First-principles data

[HSE] free-standing InSe monolayer with an F adatom (remark: the same atoms are lower as another defect; such sites, shapes and spins missed their lab check): net magnetic moment from spin at q = +1 = 0.0 Bohr magnetons, nearest-neighbor F–In distance in charge state +1 = 1.95 Å, Bader net charge on fluorine in charge state +1 = -0.74 e, net magnetic moment from spin at q = 0 = 1 Bohr magnetons, nearest-neighbor F–In distance in charge state 0 = 1.96 Å, vertical height of F above the outermost atomic layer of the monolayer, charge state 0 = 2.46 Å
[rev-vdW-DF2 on r²SCAN+rVV10 geometries] hydrogenated amorphous silicon carbonitride (a-SiCN:H, 39 at.% H, Si36N22C28H54 cell), one Kr atom, at the bottleneck of one simulation cell, centered 1.34 Å from the nearest atom of the unperturbed glass, shortest guest–host contact Kr···H 2.40 Å (remark: not checked against measurements; the glass is a bond-switching model): E_a for permeation (highest transition state on the easiest route through the glass vs. the free gas) = 2.26 eV, E_a for diffusion (highest transition state on the easiest route through the glass vs. the most stable site) = 2.60 eV
[HSE06-D3(BJ)//r²SCAN+rVV10] α-quartz SiO2(0001) with a silanol number of 9.7 OH/nm² (all geminal), etch step (*O)SiF3 + PF5(g) → *OPF4 + SiF4(g) (PF5 breaking the last Si-O back bond; once the site has reacted with 1 HF), 1.44 nm² surface cell: calculated electronic gap of the starting thin slab model, counting surface states = 7.45 eV, highest occupied orbital energy of the initial slab on the absolute vacuum scale = -9.12 eV, lowest unoccupied level of the slab relative to the vacuum level before reaction = -1.67 eV
[r²SCAN+rVV10] amorphous TiO2 with 4.1 OH per nm², reaction O-H* + Ru(EtCp)2 → O-Ru(EtCp)* + EtCpH (Ru(EtCp)2 = bis(ethylcyclopentadienyl)ruthenium) at a full inhibitor layer of butanethiol (bound by BuSH + OH* → C4H9S* + H2O; 2.7 per nm²), 1.46 nm² cell (remark: not checked against measurements; one patch of a glass that a learned potential made; the separated products may be too high): overall energy change of reaction from isolated reactants to isolated products = 1.87 eV
[rev-vdW-DF2] the reaction Al(CH3)2Cl* → Al(CH3)2* + Cl* on Al/Ni-terminated NiAl(110) (remark: this method missed its lab check; the saddle has no imaginary mode on a rigid slab): energy barrier for the surface reaction from the adsorbed initial state = 0.21 eV, transition-state energy referenced to the vapour-phase reactant = -0.95 eV
[PBEsol on HSE06 geometries] tetragonal rutile SnO2, N-for-O substitution (N_O), charge state +1, S = 1, approximately Cs symmetry (remark: this charge is never the stable one): spin population summed over all N atoms = 1.46 electrons, spin population summed over all O atoms = 0.55 electrons, spin population summed over all Sn atoms = -0.01 electrons
[optB88-vdW//r²SCAN+rVV10] bare (110) face of molybdenum, reaction Ru(PhEt)(Et-chd) → C16H21Ru* + H* (by C-H scission; Ru(PhEt)(Et-chd) = (1-ethyl-1,4-cyclohexadiene)(ethylbenzene)ruthenium), 1.12 nm² supercell (remark: r2SCAN+rVV10 missed its lab check on barriers; crowded by its periodic images; the adsorbed molecule has a nearly broken bond): activation barrier relative to the adsorbed state = 0.32 eV
[LAK on r²SCAN geometries] amorphous form of InGaZnO4, O atom (bonded to 1 In, 2 Ga and 1 Zn; 3.96 Å from the defect) at interstitial H (charge -1; as H on metal; nearest metals Ga at 1.9 Å, In at 1.9 Å, Ga at 3.2 Å, Ga at 3.2 Å and Ga at 3.4 Å) (remark: such values missed their lab check; a learned potential made the glass; usually not the lowest form at this charge; includes a lasting rearrangement of the glass): oxygen-17 quadrupolar coupling C_Q = -2.20 MHz
[B2GP-PLYP-D3(BJ)//ωB97X-D3(BJ)] the gas-phase dissociative ionization e⁻ + GaMe2(O2CH) → GaMe2⁺ + O2CH + 2 e⁻ (remark: not checked against measurements): thermochemical threshold at 0 K = 11.13 eV
[scalar-relativistic r²SCAN] an isolated pair of neutral Re and Au atoms, lowest electronic state found: highest occupied one-electron energy level at an internuclear separation of 0.45 Å = -4.53 eV, highest occupied one-electron energy level at an internuclear separation of 0.5 Å = -3.35 eV, highest occupied one-electron energy level at an internuclear separation of 0.6 Å = -3.88 eV, highest occupied one-electron energy level at an internuclear separation of 0.7 Å = -4.97 eV, highest occupied one-electron energy level at an internuclear separation of 0.8 Å = -5.04 eV, highest occupied one-electron energy level at an internuclear separation of 0.9 Å = -5.04 eV
[GGA-PBEsol] Rh self-diffusion along the coincidence interface of Rh(111) with O-terminated α-quartz SiO2(0001), commensurate 13:4 interface supercell, rotated 13.9°, SiO2 strained -1.5%/-1.5% (remark: the same calculation in r2SCAN missed its lab check; an idealized interface; metastable, as the host can rebuild around the defect): rhodium self-interstitial migration barrier, [-101] direction = 2.16 eV, rhodium self-interstitial migration barrier, [1-21] direction = 2.16 eV
[HSE06 on r²SCAN geometries] amorphous In-Ga-Zn oxide (In:Ga:Zn = 4:2:3), In atom (bonded to 4 O; 3.34 Å from the defect) at an O vacancy (charge +2; the missing O was bonded to 2 In and 2 Zn; nearest metals Zn at 2.3 Å, In at 2.5 Å, Zn at 2.6 Å, In at 3.1 Å and In at 3.3 Å) (remark: such values missed their lab check, which had only other elements; a learned potential made the glass): QCC C_Q for In-115 = -362 MHz
[r²SCAN] a-InGaZnO (In:Ga:Zn = 3:1:1), O atom (bonded to 2 In, 1 Ga and 1 Zn; 3.78 Å from the defect) at interstitial H (charge +1; as a hydroxyl; nearest metals Zn at 2.4 Å, In at 2.6 Å, Ga at 2.7 Å, In at 3.1 Å and In at 3.1 Å) (remark: such values missed their lab check; a learned potential made the glass; the sign means little, as η is near 1): oxygen-17 quadrupolar coupling C_Q = 2.28 MHz, asymmetry η_Q of the quadrupole coupling tensor = 0.92
[transition-state theory on ωB97M-V//r²SCAN+rVV10] bare a-HfO2, butanethiol adsorbed, 1.19 nm² supercell (remark: not checked against measurements; one patch of a glass that a learned potential made): Arrhenius E_a for molecular desorption at 250 °C = 1.58 eV, log10(k_des/s⁻¹) for molecular desorption at 150 °C = -0.5, log10(k_des/s⁻¹) for molecular desorption at 250 °C = 3.1, log10(k_des/s⁻¹) for molecular desorption at 350 °C = 5.5, log10(k_des/s⁻¹) for molecular desorption at 450 °C = 7.2
[r²SCAN] W in Im-3m, off-center substitutional B at the W site (remark: not checked against measurements): defect formation energy relative to the lowest-energy B site = 0.64 eV
[ωB97X-D3(BJ)] gaseous BCl2(OSiMe3), name: dichloro(trimethylsiloxy)borane: ZPVE = 3.364 eV